DFT results

r²SCAN gives Sr₂Pb₂HoCu₃O₈ (P4/mmm, tetragonal) a formation energy of -1.9 eV per atom.
r2SCAN+U gives Mn₁₃O₁₆(PO₄)₂ (I4₁22, tetragonal) a formation energy of -2.1 eV per atom.
r2SCAN+rVV10 predicts that RhTaMoO₇ (Cc, monoclinic) has a formation energy of -2.2 eV per atom.
r2SCAN+rVV10 predicts that Fe₂NbSb (P3m1, trigonal) has a formation energy of -0.1 eV per atom.